{"formula": "ZnCd4S3Se2", "sg": "R3m", "xc": "LAK", "calculated band gap Eg [eV]": 1.52}